Simulation summary

According to PBE, Li2TaNbO6 (Amm2) (remark: doubtful) has a mean electron mass of 2.68 m_e. At the r²SCAN+rVV10 level, Ba2ZrTiO6 (P4/mmm) (uniaxial strain ε = +3% along [001]) (remark: doubtful) shows a mean electron mass of 0.73 m_e. According to mBJ, LiAlW2O8 (P2) (remark: doubtful) has a mean electron mass of 4.59 m_e. At the PBE+D3(BJ) level, SbSBr (Pnma) (biaxial ε∥ = -1%, (010) plane) (remark: doubtful: the k-points may have missed a band edge, or a crossing of bands) shows a mean electron mass of 0.38 m_e. According to PBE, 6H-SiC (P63mc) (+1.8% shear strain between [11-20] and [0001]) (remark: doubtful) has a mean electron mass of 0.55 m_e. In experiments on unstrained SiC (6H, P63mc), the electron mass is 0.61 m_e. At the PBEsol level, BaSO4 (Cmcm) shows a mean electron mass of 0.50 m_e. At the PBEsol level, SnMgSiGeN4 (Cm) (biaxial ε∥ = -1%, (001) plane) shows a mean electron mass of 0.56 m_e. According to LDA (VWN), HfZrS4 (P-3m1) has a mean electron mass of 0.57 m_e. At the PBEsol level, a 2D sheet of PbSeO3 shows a mean electron mass of 1.07 m_e. At the revPBE level, cubic BaZrO3 (+2.4% strain along [111], no Poisson relaxation) shows a mean electron mass of 0.52 m_e. According to PBE, Sr2ZrSnO6 (Pmm2) has a mean electron mass of 0.31 m_e. At the r2SCAN level, InGa5N6 (P3m1) shows a mean electron mass of 0.16 m_e.